First-principles data

| Crystal | Symmetry | System | Functional | Remark | Substitutional energy [eV] |
|---|---|---|---|---|---|
| trigonal In3PSb2 | P3m1 | Sn substituting for In (Sn_In) (next to 4 Sb), 1-in-12 replacement | r2SCAN meta-GGA | - | 0.9 |
| triclinic zinc metatitanate (ZnTiO3) | P-1 | Mg substituting for Zn (Mg_Zn), 1-in-6 replacement | DFT (PBEsol) | - | -3.0 |
| In2PAs | P1 | S substituting for P (site 3 of 3), 1 in 6 | r2SCAN meta-GGA | - | 0.0 |
| orthorhombic ordered Hf0.5Ti0.5Si2 | F222 | Nb substituting for Ti (Nb_Ti), 1-in-6 replacement | DFT (PBE) | - | -0.2 |
| In3GaP4 | Amm2 | Se substituting for P (next to 2 Ga and 2 In), under +2.25% of biaxial strain in the (001) plane, 1 in 16 | DFT (PBEsol) | - | 0.1 |
| trigonal zinc(II) sulfide (ZnS) | P3m1 | Se substituting for S (Se_S), 1-in-18 replacement | DFT (PBE) | - | 0.3 |
| trigonal MoNbCN | P3m1 | Cl substituting for C (Cl_C), 1-in-9 replacement | SevenNet-l3i5 (machine-learned potential) | - | 1.5 |
| 1T-titanium(IV) sulfide | - | Al substituting for Ti (Al_Ti), 1-in-9 replacement | rev-vdW-DF2 | - | 2.0 |
| cubic In2AgNa3 | Fd-3m | Cd substituting for Ag (Cd_Ag), 1-in-4 replacement | AM05 | doubtful: it includes the strain energy of another functional's geometry | 0.0 |
| rock-salt HfN | Fm-3m | Nb substituting for Hf, 1 in 27 | r2SCAN meta-GGA | doubtful | 1.3 |
| Ru2Co3Si5 | P4/mmm | Ga substituting for Co (14-fold site), 1 in 12 | DFT (PBEsol) | - | 3.0 |
| RuPd2NiGe2 | P-4m2 | Mn substituting for Ru, 1 in 4 | SevenNet-l3i5 (machine-learned potential) | - | -0.1 |
| Al2PAs | Pm | Te substituting for As (site 2 of 3), 1 in 6 | DFT (PBE) | - | 1.2 |
| L10 NiCu | P4/mmm | Al substituting for Ni (Al_Ni), 1-in-16 replacement | r²SCAN+rVV10 | - | -1.7 |
| orthorhombic HgBaGeSe4 | Ama2 | B substituting for Ge (B_Ge), 1-in-4 replacement | MACE-MPA-0+D3(BJ) (machine-learned potential) | - | 1.0 |
| monoclinic dicesium trisulfide (Cs2S3) | Cc | Se substituting for S (Se_S) (4-fold site), 1-in-18 replacement | PET-OMat-S (machine-learned potential) | - | 0.0 |
| WC-type tantalum mononitride | - | O substituting for N (O_N), 1-in-18 replacement | DFT (PBEsol) | - | -0.3 |
| rhombohedral PtRu | R-3m | Pd substituting for Ru (Pd_Ru), +1% (0001) biaxial strain ({111} of the parent cubic lattice), 1 out of 16 replaced | DFT (PBEsol) | - | -0.3 |
| GeSi4C5 | I-4 | Ga substituting for Ge, 1 in 4 | PET-OMAD-S (machine-learned potential) | - | 0.7 |
| rhombohedral AlGa5As6 | R3 | C substituting for As (C_As) (site 4 of 4), 1-in-12 replacement | MACE-MPA-0 (machine-learned potential) | - | 2.5 |
| WC-type niobium mononitride | P-6m2 | vanadium substituting for Nb, 1-in-18 replacement | DFT (PBEsol) | - | 0.3 |
| AgLi5AlSn | R3m | Pb substituting for Ag, 1 in 4 | PET-OMAD-S (machine-learned potential) | - | 0.5 |
| tetragonal PbSiC2 | P-4m2 | Ge substituting for Si (Ge_Si), 1-in-8 replacement | MACE-MPA-0 (machine-learned potential) | - | 1.2 |
| rhombohedral Au5Sb | R32 | Bi substituting for Sb (Bi_Sb), 1-in-4 replacement | rev-vdW-DF2 | doubtful: it includes the strain energy of another functional's geometry | 0.0 |